Simulation summary

At the hybrid DFT (HSE06) level, the Mo_Al defect in alpha-alumina (R-3c) (charge +1, spin 1, about C1 symmetry, nucleus: Al with 6 O at 1.82 to 2.01 Å, 2.87 Å from the atom with the most spin) (remark: the isotropic part lacks core polarization) shows a smallest-magnitude principal value of the ²⁷Al hyperfine tensor of 5.15 MHz, a ²⁷Al principal hyperfine constant Aii (middle in magnitude) of 5.28 MHz and an aluminum-27 A-tensor principal value with the largest magnitude of 7.64 MHz.